DFT results

SrCe2O4 [R-3m] | r2SCAN | volume 16 Å³ per atom
Ac2MgHfSe6 [P21/c], (11-2) surface | r2SCAN+rVV10 | ionization potential 5.8 eV
Ba3PtSe [#156] | r2SCAN+rVV10 | formation energy -1.3 eV per atom
PbMgTeO6 [#102] | HSE06 | theoretical least direct gap 1.99 eV